crystal & space group & system & theory & remark & result & expt. \\
\hline
Hf$_8$NiPd & P4/mmm, no. 123 & - & DFT-PBEsol & - & density of states within about 0.2 eV of the Fermi level 1.008 states/eV per atom & - \\
La$_2$Pt$_3$Hg$_3$ & Amm2, no. 38 & -2.4% biaxial (001) strain at constant perpendicular cell length & DFT-PBEsol & - & density of states within about 0.2 eV of the Fermi level 0.518 states/eV per atom; energy relative to the unstrained cell 19.43 meV/atom; mean in-plane stress, positive in tension -6.234 GPa & - \\
NbS & P-6m2 & - & DFT (LDA) & - & density of states within about 0.2 eV of the Fermi level 0.577 states/eV per atom; mean Fermi velocity 5.963 10⁵ m/s & - \\
Mo$_2$CrN & P6$_3$/mmc, no. 194 & - & DFT-HSE06 & - & density of states within about 0.2 eV of the Fermi level 0.287 states/eV per atom; spin polarisation near the Fermi level 54.55 %; largest spin moment on one atom 3.387 μB & - \\
HfZrSe$_2$Te$_2$ & P$\bar{3}$m1, no. 164 & - & r2SCAN+D3(BJ) & - & density of states within about 0.2 eV of the Fermi level 0.210 states/eV per atom & - \\
NbMo & Pm$\bar{3}$m, no. 221 & - & AM05 & - & density of states within about 0.2 eV of the Fermi level 0.560 states/eV per atom; mean Fermi velocity 8.705 10⁵ m/s & - \\
TiPdGeSi & Pmn2$_1$, no. 31 & in the unit cell of TiNiGeSi & DFT (LDA) & - & density of states within about 0.2 eV of the Fermi level 0.346 states/eV per atom & - \\
In$_4$N$_3$P & R3m, no. 160 & - & DFT-r2SCAN & - & density of states within about 0.2 eV of the Fermi level 0.079 states/eV per atom & - \\
Au$_7$Al$_3$ & C2/m, no. 12 & - & DFT (LDA) & - & density of states within about 0.2 eV of the Fermi level 0.240 states/eV per atom & - \\
GaB4NP4 & R3m & - & DFT-HSE06 & - & density of states within about 0.2 eV of the Fermi level 0.092 states/eV per atom & - \\
CaLaGa$_4$ & F$\bar{4}$3m, no. 216 & - & DFT-r2SCAN & - & density of states within about 0.2 eV of the Fermi level 0.533 states/eV per atom & - \\
Mo5Pd & P4/mmm & - & revTPSS & - & density of states within about 0.2 eV of the Fermi level 1.050 states/eV per atom & - \\
zincblende MnTe & - & (111) biaxial strain, ε = -1.5% & DFT-PBEsol & - & density of states within about 0.2 eV of the Fermi level 0.637 states/eV per atom; mean Fermi velocity 2.145 10⁵ m/s; spin polarisation near the Fermi level -54.94 %; largest spin moment on one atom 4.235 μB; magnetocrystalline anisotropy per volume (positive for an easy axis) 0.323 MJ/m³; orbital moment of the most magnetic element 0.033 μB & unstrained MnTe (NiAs type, P63/mmc): ordered moment = 5 μB (for Mn) \\
WIrO4 & Cmmm & - & DFT-PBEsol & - & density of states within about 0.2 eV of the Fermi level 0.268 states/eV per atom & - \\
MgIrLi$_2$ & I4/mmm, no. 139 & - & DFT-HSE06 & doubtful & density of states within about 0.2 eV of the Fermi level 0.305 states/eV per atom; mean Fermi velocity 8.572 10⁵ m/s & - \\
LiMoPO & Pmma, no. 51 & (100) biaxial strain, ε = -2.4% & revTPSS & doubtful: the k-mesh, or the interpolation on it, may be too coarse & density of states within about 0.2 eV of the Fermi level 0.614 states/eV per atom & - \\
ScBiS$_2$ & C2/c, no. 15 & - & DFT (LDA) & - & density of states within about 0.2 eV of the Fermi level 0.136 states/eV per atom & - \\
TaAsS & Immm & - & DFT-PBEsol & - & density of states within about 0.2 eV of the Fermi level 0.625 states/eV per atom & - \\
ZrMoNi$_2$Si$_4$ & P4mm, no. 99 & - & DFT (LDA) & - & density of states within about 0.2 eV of the Fermi level 0.716 states/eV per atom & - \\
ZnCuSn$_2$O$_6$ & R3, no. 146 & - & DFT-PBEsol & - & density of states within about 0.2 eV of the Fermi level 0.405 states/eV per atom; spin polarisation near the Fermi level -99.96 %; largest spin moment on one atom 0.624 μB & - \\
FeSi$_2$ & Fm$\bar{3}$m, no. 225 & - & DFT (LDA) & - & density of states within about 0.2 eV of the Fermi level 0.862 states/eV per atom; mean Fermi velocity 4.125 10⁵ m/s & - \\
Ti4Mn3Rh & P4/mmm & -3% uniaxial strain along [110] & r2SCAN-L & doubtful: the average over energy may be far from the value at the Fermi level itself, and can even change the other way & density of states within about 0.2 eV of the Fermi level 0.846 states/eV per atom & - \\
B20 MnSi & P213 & +1% uniaxial strain along [001] & DFT-r2SCAN & - & density of states within about 0.2 eV of the Fermi level 0.257 states/eV per atom; spin polarisation near the Fermi level -46.09 %; largest spin moment on one atom 2.276 μB & unstrained MnSi (B20, P213): ordered moment = 0.4 μB (for Mn, approximate, low-temperature helical phase) \\
Au$_2$Pb$_5$ & R$\bar{3}$m, no. 166 & - & r2SCAN-L & - & density of states within about 0.2 eV of the Fermi level 0.542 states/eV per atom & - \\